HoNi9In2 (P4/mbm): calculated and measured properties

### Lattice constant c
| source | value | notes |
|---|---|---|
| expt. | 4.81 Å | YNi9In2 type |
| PBE | 4.825 Å | calculated |

### Lattice constant a
| source | value | notes |
|---|---|---|
| expt. | 8.197 Å | YNi9In2 type |
| PBE | 8.213 Å | calculated |